| Crystal | Symmetry | System | Method | Remark | Result |
|---|---|---|---|---|---|
| C54 TiSi2 with Ti substituted on Si sites at the (113) twin boundary | - | substituting on the most open Si site, one antisite atom per 0.72 nm², with a the shortest axis and c the longest | r2SCAN | not checked against measurements | energy change on moving the solute from a substitutional site in bulk TiSi2 to the segregation site -1.84 eV |
| WSi2 (tungsten disilicide) | I4/mmm | glide by [100] on the (011) slip plane, interplanar spacing at the slip plane 0.97 Å, 2% biaxial tensile strain in the slip plane | PBEsol on r2SCAN geometries | not checked against measurements | unstable stacking energy, atoms relaxed only perpendicular to the fault plane 1994 mJ/m² |
| OH/H-terminated Ge(100)-(2×1) (one of each per dimer, all OH on the same side of the dimer row) | - | band of the rock of CH3 bonded to N (the lower in wavenumber of 2 such; 3 modes per cell) at the reacting site after the step O-H* + Hf(NEtMe)4 → O-Hf(NEtMe)3* + HNEtMe, cell area 1.3 nm² | PBEsol | the product may have lower forms | intensity-weighted band centre (harmonic) 1077 cm^-1 |
| wurtzite zinc oxide | - | Ag_Zn center, charge -1, atom: Zn with 4 O at 1.91 to 1.99 Å, 3.2 Å from the defect | PBEsol ΔSCF on r2SCAN geometries | such values missed their lab check, which had only other elements | Zn 2p BE shift vs. pristine crystal -0.52 eV |
| reactant complex of the gas-phase reaction Al(CH3CH(CH3)O)(CH3)2 + HOSiH2OSiH2OH → Al(OSiH2OSiH2OH)(CH3)2 + CH3CH(CH3)OH | - | singlet; second reactant: a molecular model of a pair of neighbouring silanols; surface modeled: silica | ωB97M-V//ωB97X-D3(BJ) | not checked against measurements | enthalpy relative to the separated reactants at 298 K -113.7 kJ mol⁻¹ |
| amorphous phase of InGaZnO4 (3 K/ps quench) | - | O atom (bonded to 1 In and 2 Ga; 2.71 Å from the defect) at interstitial H (charge -1; as a hydroxyl; nearest metals Zn at 2.3 Å, Ga at 2.3 Å, In at 2.5 Å, Ga at 2.8 Å and In at 2.8 Å) | HSE06 on r2SCAN geometries | such values missed their lab check; a learned potential made the glass; it may ionize in a larger cell; metals trap two of the electrons, and in HSE06 such forms are almost never as stable as charge +1 | ¹⁷O quadrupole coupling C_Q (eQV_zz/h) 5.82 MHz |
| gaseous RuCpH(CO) | - | name: carbonyl(cyclopentadienyl)hydridoruthenium | r2SCAN-D4//ωB97X-D3(BJ) | not checked against measurements | first vertical ionization energy 7.61 eV; adiabatic ionisation potential (AIP) 7.27 eV; vertical electron affinity (VEA) 1.19 eV; EA_ad 1.57 eV; anion vertical detachment energy 1.85 eV |
| Si2N2O | Cmc21 | Al on Si's site, charge +1, spin 1, about C1 symmetry, nucleus: Si with 1 O at 1.61 Å and 3 N at 1.70 to 1.76 Å, 1.76 Å from the atom with the most spin | r2SCAN on HSE06 geometries | - | local spin population from Voronoi analysis -0.009 electrons |
| reaction MoN* → Mo* + N* on Mo/N-terminated β-Mo2N(001) | - | - | harmonic transition-state theory on RPBE//rev-vdW-DF2 | the saddle has no imaginary mode on a rigid slab; the barrier may be too low, as DFT didn't follow the whole path | base-10 logarithm of the forward reaction rate constant in s⁻¹ at 200 °C 0.5; base-10 logarithm of the forward reaction rate constant in s⁻¹ at 300 °C 2.6; base-10 logarithm of the forward reaction rate constant in s⁻¹ at 400 °C 4.1; log10 of the reverse reaction rate per site in s⁻¹ at unit coverages and 300 °C 4.8 |
| Si–O bond scission in Si(OH)3-OSi(OH)3, a molecular model of SiO2, via acidic hydrolysis with H3O⁺ in water | - | with 3 extra explicit water molecules and 1 M etchant, via an associative route | DLPNO-CCSD(T)/CBS//B3LYP-D4 plus ωB97M-V/SMD solvation | this method missed its lab check; the change with temperature is unreliable; probably too high, as the hydronium must stay beside the bond | log10(k_Eyring/s⁻¹) per bond at 80 °C with 1 mol/L etchant -2.9; log10(k_Eyring/s⁻¹) per bond at 160 °C with 1 mol/L etchant -1.9 |
| bare Ru(0001) | - | H2 adsorbed on a full inhibitor layer of ethanethiol (bound by EtSH → C2H5S* + ½ H2; 6.3 per nm²), 1.57 nm² cell, gas at 10 Pa | transition-state theory on optB88-vdW//r2SCAN+rVV10 | r2SCAN+rVV10 missed its lab check on layers' densities and losses | log10 of the equilibrium fractional coverage of the molecular (non-dissociated) precursor state at 250 °C, ignoring its reactions -6.3 |
| wurtzite GaN | P63mc | interstitial N next to interstitial N, charge +1, spin 1/2, about C1 symmetry, nucleus: Ga with 4 N at 1.93 to 1.94 Å, 2.72 Å from the atom with the most spin | DD-PBE0 on HSE06 geometries | - | ⁶⁹Ga quadrupolar coupling constant CQ 15.9 MHz; local spin population from Voronoi analysis 0.007 electrons |
| SiC | F-43m | O on Si's site at the antiphase boundary on (110), after sliding sideways from the ideal structure, charge 0 | r2SCAN | not checked against measurements | ΔE_seg (site adjacent to the fault plane, nearest position, negative = segregation favored) -4.220 eV |
| bare α-Al2O3(0001) | - | ordered monolayer of the thiol C12H10S (R-SH → RS* + H*, R = biphenyl-4-yl, H* on a surface anion), 5.11 molecules per nm², 2 per cell | rev-vdW-DF2 | this kind of calculation missed its lab check; such changes were mostly too negative | ΔΦ (vacuum level shift, no band bending) 0.56 eV |
| vacancy-compensated Sc-doped Pca2₁ HfO2, Sc on 6.25% of cation sites and vacancies on 1.56% of O sites | - | (111) film, -3% biaxial strain, Hf30Sc2O63 SQS cell, single domain, axis 1 = long axis, axis 3 ∥ P (fluorite reference) | r2SCAN | not checked against measurements | substrate-clamped piezoelectric constant d33,f in the out-of-plane direction -3.09 pm/V |
| non-crystalline Ta3N5 | - | one H2O molecule, static structure, most stable location in one simulation box, center-to-nearest-atom distance in undisturbed glass: 2.33 Å, shortest contact: H···N 2.20 Å | r2SCAN+rVV10 | a learned potential made the glass; for the intact gas, which may also react with the glass | overall charge on the molecule by Bader partitioning 0.01 e; longest intramolecular bond length 0.984 Å; max. glass-atom displacement 0.20 Å; glass strain energy 0.46 eV |